Calculated properties

We ran PBEsol on the (11-20) surface of PbTe (lead(II) telluride) (P63/mmc) (6.7 Å slab) and found that its surface energy is 0.5 J/m². When the (100) surface of Zn2InAl2 (I4/mmm) (9.9 Å slab) is calculated with r2SCAN, the surface energy is 0.9 J/m². When the (11-20) surface of Si4C (R-3m) (7.0 Å film) is calculated with vdW-DF3-opt2 (remark: doubtful: it includes the strain energy of another functional's geometry), the surface energy is 1.2 J/m². When the (11-20) surface of GaB2P2Sb (P3m1) (3.6 Å slab) is calculated with HSE06 (remark: doubtful: it includes the strain energy of another functional's geometry), the surface energy is 0.6 J/m². When the (100) surface of Nb5In2 (C2/m) (14.9 Å film) is calculated with PET-OMAD-S (machine-learned potential), the surface energy is 2.0 J/m². We ran MACE-MPA-0 (machine-learned potential) on the (010) surface of YPdGe2 (P21/m) (8.5 Å slab) and found that its surface energy is 0.8 J/m². We ran HISS on the (10-11) surface of Ta3Nb4Co6 (R-3m) (8.4 Å slab) (remark: doubtful: it includes the strain energy of another functional's geometry) and found that its surface energy is 3.3 J/m². We ran PET-OMat-S (machine-learned potential) on the (100) surface of RuRh8 (I4/mmm) (4.0 Å film) and found that its surface energy is 2.3 J/m². We ran HSE06 on the (001) surface of ordered Ta0.5Nb0.5C (I41/amd) (4.4 Å slab) (remark: doubtful: it includes the strain energy of another functional's geometry) and found that its surface energy is 1.8 J/m². When the (11-20) surface of CrMo2CN2 (P-6m2) (8.5 Å film) is calculated with mBEEF (remark: doubtful: it includes the strain energy of another functional's geometry), the surface energy is 2.4 J/m². When the (10-10) surface of Mg3Y3PtSi2 (P-62m) (6.2 Å film) is calculated with PET-OMat-S (machine-learned potential), the surface energy is 1.2 J/m². When the (100) surface of Pt7AlGe2 (I4/mmm) (6.0 Å film) is calculated with r2SCAN, the surface energy is 1.7 J/m².